Calculated properties

## SiO₂ in C2/m, #12
r2SCAN meta-GGA results
B0: 100 GPa
experiment: SiO2 (amorphous): bulk modulus 38 GPa (293 K)

## KPb2Mg2V3O12 in I41/acd
r2SCAN+U results
B0: 99 GPa

## ordered CuSe₀.₅S₀.₅ in P-4m2, #115
r2SCAN meta-GGA results
B0: 85 GPa

## cubic HfV₂O₇ in Pa-3, #205
r2SCAN+U+rVV10 results
B0: 71 GPa